Simulation summary

1. CdSb$_{2}$ in No. 98: HSE06 lowest optical phonon at the zone centre (negative if imaginary) 38.35 cm⁻¹